{"compound": "free-standing (111) slab of polar orthorhombic (Pca21) HfO₂ with 5 cation layers", "system": "polar axis c, with 2 × (OH⁻ added on the positive face and H⁺ added on the negative face) per 45 Å² cell", "method": "r²SCAN+rVV10", "remark": "not checked against measurements; sensitive to the arrangement of H; the k-mesh can miss a band edge", "ionization potential of the positively poled surface [eV]": 5.67, "E_vac − E_VBM at the negative polar surface [eV]": 5.60, "E_vac − E_CBM at the positive polar face [eV]": 1.13, "EA (negative polar face) [eV]": 1.07, "theoretical VBM–CBM gap (counting any surface states) [eV]": 4.53}